First-principles data

When YAgSe2 (C2/m) (lattice fixed to that of YAgS2) is calculated with HSE06, the calculated minimum vertical band gap is 2.323 eV. When Mg2SnS2Te (P3m1) is calculated with HSE06, the calculated minimum vertical band gap is 2.003 eV. When Sr2Ca2PBiO (I4mm) is calculated with DD-r2SCANH, the calculated minimum vertical band gap is 1.767 eV. When C6H5ClN2 (P-1) (at p = 6 GPa) is calculated with HISS, the calculated minimum vertical band gap is 3.690 eV.